reaction 31/2 [NiCl2]2(g) + 55/4 SiH4(g) → Ni31Si12(s) + 7/4 SiCl4(g) + 55 HCl(g) | ωB97M-V with measured sublimation enthalpies and rev-vdW-DF2's formation energy of the solid (remark: this method missed its lab check) | change in enthalpy on reaction, ΔH, at 298 K: -46.10 eV
thermal ALD of Ir on Ir(111) from Ir(Me-amd)(CO)2, then B2H6, doses: 10 Pa for 2 s then 100 Pa for 10 s, with 5 s purges, Me-amd: N,N'-dimethylacetamidinate | a mean-field microkinetic model on optB88-vdW//rev-vdW-DF2 (worse than guessing on published processes) (remark: this model missed its lab check; the model has no sink for the precursor's carbon, so any that stays limits growth; saturation is unsure, as dense layers rebuild the surface; unlimited, CVD-like growth from an endless supply of gas, with solid BN favoured; not yet steady) | net Ir loading per cycle at T = 200 °C: 0.51 atoms/nm²
tetragonal Pd$_5$ZnP [P4/mmm, no. 123], r²SCAN geometry | LAK + Boltzmann transport with a constant mean free path (remark: the same calculation in r2SCAN missed its lab check) | apparent carrier concentration from the magnitude of the mean Hall coefficient at 295 K: 2.71 ×10²² cm⁻³ | μ$_{Hall}$/ℓ (T = 295 K, MFP ℓ in nm): 1.51 cm2/V·s
trigonal Ni$_2$Al$_3$ [P$\bar{3}$m1, no. 164], O$_\text{i}$ center, P_O$_2$ = 1 bar, solid solution only, compounds not considered | PBEsol on rescaled r²SCAN geometries (remark: not checked against measurements; beyond the dilute limit, so only a formal value) | log10 of the oxygen solubility (atoms per host atom) at 100 °C: 29.7 | log10 of the oxygen solubility (atoms per host atom) at 400 °C: 14.7 | log10 of the oxygen solubility (atoms per host atom) at 800 °C: 7.8
GaN, Hg$_\text{Ga}$ center, total magnetic moment 2 μB for q = +1 and 1 μB for q = 0 | r2SCAN meta-GGA (remark: one charge would lose its carrier to a band; the carrier changes its orbital on the way; such barriers missed their lab check, and real ones can be far lower) | classical h⁺ capture barrier (CCD curve crossing, q$_{initial}$ = 0): 0.07 eV
gaseous SiCl2BrI, name: bromodichloroiodosilane | ωB97M-V//ωB97X-D3(BJ) | Si 3s contribution to the orbital occupied by the extra electron at the optimized anion geometry: 28 % | I 5p contribution to the orbital occupied by the extra electron at the optimized anion geometry: 27 % | Br 4p contribution to the orbital occupied by the extra electron at the optimized anion geometry: 17 % | Si 3p contribution to the orbital occupied by the extra electron at the optimized anion geometry: 15 % | Cl 3p contribution to the orbital occupied by the extra electron at the optimized anion geometry: 8 % | root-mean-square (RMS) radius of the orbital occupied by the extra electron in the geometry-optimized anion: 2.5 angstrom
shorted SrVO$_3$(001)/PbZr$_{0.5}$Ti$_{0.5}$O$_3$(001)/SrVO$_3$(001) MFM stack (tetragonal P4mm ferroelectric, VO$_2$ electrode termination), 17 cation planes thick, ending in PbO, ordered alloy, cubic perovskite SrVO3 strained to fit the film, abrupt single-domain model | r²SCAN+rVV10 (remark: the same calculation in HSE06 missed its lab check; sensitive to spin; a band edge is near the Fermi level in r2SCAN+rVV10, so carriers may spill into the film) | n-type SBH (polarization away from the interface): 1.30 eV | conduction-band offset from the electrode Fermi level (P toward the interface): 0.06 eV | Φ$_p$ (P pointing away from the interface): 1.51 eV | hole Schottky barrier height with polarization pointing toward the interface: 2.76 eV
perovskite (SrTiO$_3$)_4 containing 1 substitutional Hf at Ti positions, (001) epilayer with -1% biaxial strain, sp. gr. P4 | r²SCAN+rVV10 (remark: not checked against measurements; functionals give different space groups; for one orientation of the dopants) | average length of the bonds to strontium: 2.731 angstrom | minimum first-shell bond length R$_{min}$ of Sr: 2.565 angstrom | effective co-ordination number of strontium: 10.7 | maximum atomic displacement of Sr relative to its ideal position: 0.11 angstrom | average length of the bonds to hafnium: 2.053 angstrom | minimum first-shell bond length R$_{min}$ of Hf: 2.049 angstrom
low quartz (SiO$_2$), O$_\text{i}$–O$_\text{i}$, charge -1, spin 1/2, about C1 symmetry, nucleus: Si with 4 O at 1.59 to 1.63 Å, 3.21 Å from the atom with the most spin | r²SCAN on HSE06 geometries (remark: the isotropic part lacks core polarization) | isotropic hyperfine constant a(²⁹Si): -0.04 MHz | silicon-29 dipolar hyperfine coupling constant (A∥ − A$_{iso}$)/2: -0.53 MHz
a-In-Ga-O (cation ratio In:Ga = 1:1), O atom (bonded to 3 In; to 3 In and 1 Ga without the defect; 2.59 Å from the defect) at interstitial H (charge -1; as a hydroxyl; nearest metals Ga at 2.4 Å, Ga at 2.5 Å, In at 2.7 Å, In at 2.7 Å and Ga at 2.7 Å) | LAK on r²SCAN geometries (remark: such values missed their lab check; a learned potential made the glass; metals trap two of the electrons, and in HSE06 such forms are almost never as stable as charge +1; includes a lasting rearrangement of the glass) | NQCC C_Q for ¹⁷O: 3.34 MHz
amorphous multicomponent oxide with In, Ga and Zn cations in a mole ratio of 10:1:1, O atom (bonded to 2 In, 1 Ga and 1 Zn; 3.81 Å from the defect) at interstitial H (charge -1; as a hydroxyl; nearest metals Zn at 2.5 Å, In at 2.6 Å, In at 2.7 Å, In at 3.4 Å and In at 3.6 Å) | r2SCAN meta-GGA (remark: not checked against measurements; a learned potential made the glass; it may ionize in a larger cell; metals trap two of the electrons, and in HSE06 such forms are almost never as stable as charge +1; includes a lasting rearrangement of the glass; without the cell's charged background, about 0.2 eV higher per unit of positive charge; with the core hole its sign may differ) | initial-state ΔBE(O 1s) vs. the O mean in the defect-free film: 0.35 eV | ΔE$_B$(O 1s, initial state) with respect to the same site in the defect-free cell: 0.10 eV
orthorhombic TiRuSi [Pnma, no. 62], crystal structure from r2SCAN, cell edges b, a, c in order of increasing length | GGA-PBEsol | average Fermi velocity: 2.02 ×10⁵ m/s
an adlayer of SiF on Co/Si-terminated CoSi(100), 1.17 nm² cell | optB88-vdW//rev-vdW-DF2 (remark: not checked against measurements) | average formation energy per adsorbate at a coverage of 11.9 nm⁻², relative to gas-phase HF, SiH$_4$ and H$_2$: -1.55 eV | average formation energy per adsorbate at a coverage of 12.8 nm⁻², relative to gas-phase HF, SiH$_4$ and H$_2$: -1.45 eV | average formation energy per adsorbate at a coverage of 15.4 nm⁻², relative to gas-phase HF, SiH$_4$ and H$_2$: -1.16 eV
amorphous In-Ga-Zn oxide (In:Ga:Zn = 2:1:1), In atom (neighbours O at 2.06, 2.07, 2.09, 2.15 and 2.19 Å; nearest metal In at 3.08 Å; 4.14 Å from the defect) at an O vacancy holding one H (charge 0; as H on metal; the missing O was bonded to 1 In, 1 Ga and 1 Zn; nearest metals Zn at 2.0 Å, Ga at 2.2 Å, In at 2.2 Å, Ga at 3.0 Å and Zn at 3.5 Å) | LAK on r²SCAN geometries (remark: not checked against measurements; a learned potential made the glass; the structure isn't a minimum in HSE06; it may ionize in a larger cell; the isotropic part lacks core polarization; this form is never the stable one in HSE06) | isotropic hyperfine parameter a for In-115: 75.2 MHz | principal value of A(¹¹⁵In) with the smallest magnitude: 72.2 MHz | principal value of A(¹¹⁵In) with the second-largest magnitude: 72.5 MHz | largest-magnitude principal value of the ¹¹⁵In hyperfine tensor: 80.8 MHz
a-Ga-Zn-O (cation ratio Ga:Zn = 1:5), Zn atom (neighbours O at 1.93, 1.94 and 2.04 Å; nearest metal Zn at 2.71 Å; 1.97 Å from the defect) at an O vacancy (charge +1; the missing O was bonded to 4 Zn; nearest metals Zn at 1.8 Å, Zn at 2.0 Å, Zn at 2.2 Å, Zn at 2.7 Å and Zn at 3.6 Å) | r2SCAN meta-GGA (remark: not checked against measurements; a learned potential made the glass; the isotropic part lacks core polarization; this form is never the stable one in HSE06) | isotropic part of the ⁶⁷Zn hyperfine interaction: 180 MHz | smallest-magnitude principal value of the ⁶⁷Zn hyperfine tensor: 170 MHz | principal ⁶⁷Zn HFCC (middle in magnitude): 173 MHz | principal ⁶⁷Zn hyperfine coupling constant of largest magnitude: 199 MHz
the gas-phase ion-pair formation e⁻ + SiF3(OAc) → SiF3⁻ + OAc⁺ (rearranged) + e⁻ | r²SCAN-D4//ωB97X-D3(BJ) (remark: not checked against measurements) | thermodynamic threshold (T = 0 K): 10.76 eV
substitutional N on an O site with added H near the amorphous HfO$_2$/amorphous InGaZn$_4$O$_7$ interface, z = 2.7 Å into amorphous InGaZn$_4$O$_7$, with z = 0 at interface 1 | HISS (remark: one site in one model; a metastable level in HSE06; the passivant doesn't stay bonded at the defect; includes a wider rearrangement of the stack; its depth differs with its charge; the same calculation in HSE06 missed its lab check) | ε(+2/+1) − E$_{VBM}$, a-InGaZn$_4$O$_7$: 1.55 eV
Cl loss from BHCl$_2$⁺ to give BHCl⁺ in the gas phase | ωB97M-V//ωB97X-D3(BJ) (remark: not checked against measurements) | 0 K dissociation energy: 1.42 eV
the aqueous cleavage of the Si-O bond of Si(OSiH3)F2-OSiH3 (a cluster model of SiO2) by HF, 3 further explicit waters, etchant at 1 mol/L, associative path | ωB97M-V/SMD//B3LYP-D4 (remark: this method missed its lab check) | Gibbs free energy of the reactant complex relative to the separated reactants at 25 °C: 24.1 kJ/mol | Gibbs activation energy ΔG‡ of TS1 measured from the separate reactants (2 H transfers with formation of the Si-F bond, 25 °C): 39.7 kJ/mol | Gibbs free energy at 25 °C of adduct intermediate Int1 referenced to the infinitely separated reactants: 19.8 kJ/mol | Gibbs free energy of the second intermediate (adduct) relative to the separated reactants at 25 °C: 35.4 kJ/mol | G$_{rel}$ of the 3rd TS (Si-O bond-breaking step, T = 25 °C, zero at isolated reactants): 42.0 kJ/mol | ΔG of the product complex vs. separated reactants (25 °C): 28.1 kJ/mol
amorphous multicomponent oxide with In, Ga and Zn cations in a mole ratio of 3:1:2, Zn atom (bonded to 4 O; 2.88 Å from the defect) at an O vacancy holding two H (charge +2; as one H on metal and a hydroxyl; the missing O was bonded to 4 In; nearest metals In at 2.0 Å, In at 2.2 Å, In at 2.3 Å, In at 2.5 Å and Ga at 3.5 Å) | HSE06 on r²SCAN geometries (remark: such values missed their lab check; a learned potential made the glass; includes a lasting rearrangement of the glass) | C_Q(⁶⁷Zn): 36.2 MHz
CH$_3$NH* → CH$_3$N* + H* on the Al-terminated θ-CuAl$_2$(001) surface | r²SCAN+rVV10//rev-vdW-DF2 (remark: not checked against measurements) | surface reaction energy ΔE, each adsorbate in its own cell: -0.02 eV
gas-phase reaction Si(NHiPr)(OMe)3 → SiH(OMe)3 + HN=CMe2 | ωB97M-V//PBE0-D3(BJ) (remark: not checked against measurements) | enthalpy of activation at 298 K (one step): 299.1 kJ/mol | single-step Gibbs free energy barrier at 298 K and 1 bar: 306 kJ/mol | single-step Gibbs free energy barrier at 500 K and 1 bar: 308 kJ/mol | single-step Gibbs free energy barrier at 700 K and 1 bar: 310 kJ/mol
gas-phase reaction Al(dmap)(CH3)2 → Al(CH3)2 + dmap, dmap: 1-dimethylamino-2-propoxide | ωB97M-V//PBE0-D3(BJ) (remark: not checked against measurements) | ΔH_298K of reaction: 584.8 kJ/mol
a-HfO$_2$ with 6.7 OH/nm², reaction O-H* + Hf(NMe2)4 → O-Hf(NMe2)3* + HNMe2 (first ligand exchange), surface cell area 1.19 nm² | HSE06-D3(BJ)//r²SCAN+rVV10 (remark: not checked against measurements; one patch of a glass that a learned potential made) | adsorption energy of the reactant before it reacts (negative values mean binding): -2.18 eV | reaction energy from separated reactants to separated products: -2.25 eV | E$_{rxn}$ at the most stable site found (separated products vs. separated reactants): -2.51 eV | E(adsorbed products) − E(separated reactants), before desorption: -3.16 eV | E$_{des}$ of the gaseous product: 0.92 eV
beta-Ga$_2$O$_3$ [C2/m, no. 12], Ta$_\text{Ga}$ center, lowest-energy structure taken separately for each charge | DD-r²SCAN (remark: not checked against measurements) | minimum principal component of the elastic dipole tensor, charge state +2, Fermi level at the valence band maximum (positive for expansion): 5.6 eV | intermediate principal value of the force dipole tensor (elastic dipole, positive for dilation of the crystal) in the +2 charge state, E$_F$ at the valence band top: 8.3 eV | highest elastic dipole principal value for the defect with charge +2, Fermi level at the top of the valence band (expansion positive): 10.4 eV
gaseous GeH2, name: germylene | B2GP-PLYP-D3(BJ)//ωB97X-D3(BJ) (remark: not checked against measurements) | adiabatic ionisation potential (AIP) for forming the cation as weakly bound fragments: 8.74 eV | vertical electron affinity EA_v: 0.99 eV | EA (adiabatic): 1.02 eV | negative-ion vertical detachment energy: 1.01 eV
gas-phase ion-pair dissociation e⁻ + HfCl$_2$Br → HfClBr⁺ + Cl⁻ + e⁻ | r²SCAN-D4//ωB97X-D3(BJ) (remark: not checked against measurements) | thermodynamic threshold (T = 0 K): 9.13 eV
Si dangling bond back-bonded to three Si atoms near the HfO$_2$/Si(001) interface, 0.7 Å into the Si from interface 2, the lower (001) face of Si against HfO2, total charge 0, reaction: Si• + H2O → Si-OH + H | r²SCAN+rVV10 (remark: one path at one site in one model; the released atom ends up bonded, not free; an end point may not be fully relaxed; more than one step, with one saddle converged; not checked against measurements) | energy barrier from the initial state to the transition state: 0.38 eV
amorphous multicomponent oxide with In, Ga and Zn cations in a mole ratio of 1:1:2, O atom (of a hydroxyl; neighbours Zn at 2.01 Å (which has 4 O), Zn at 2.08 Å (5 O), In at 2.36 Å (6 O); H at 0.970 Å; 0.97 Å from the defect) at interstitial H (charge +1; as a hydroxyl; nearest metals Zn at 2.4 Å, Zn at 2.6 Å, Zn at 2.9 Å, In at 2.9 Å and In at 3.4 Å) | r²SCAN with a full core hole (remark: such values missed their lab check; a learned potential made the glass) | O K-edge XAS onset shift vs. the same atom in the defect-free structure: 1.71 eV | O K-edge XANES centroid shift (same atom, with defect minus without): 0.84 eV
the gas-phase reaction SnH3(OMe) → SnH3 + OMe | a collision-limit estimate on PBE0-D3(BJ) (remark: not checked against measurements) | upper limit of log10 k∞ (k∞ in s⁻¹) at 200 °C: -15.3 | upper limit of log10 k∞ (k∞ in s⁻¹) at 300 °C: -9.5 | upper limit of log10 k∞ (k∞ in s⁻¹) at 400 °C: -5.5
otherwise H-covered 4H-SiC(0001) with bilayer steps, reaction Si2H6(g) → SiH3* + SiH3* (dissociative adsorption) at two neighbouring atoms of a step's edge (bare C and bare C), 2.62 nm² cell | rev-vdW-DF2//r²SCAN+rVV10 (remark: not checked against measurements) | energy of the product relative to the separated reactants: -3.52 eV
gas-phase dissociative electron attachment e⁻ + SiMe(NEt2) → SiMe⁻ + NEt2 | B2GP-PLYP-D3(BJ)//ωB97X-D3(BJ) (remark: not checked against measurements) | thermodynamic threshold (T = 0 K): 3.24 eV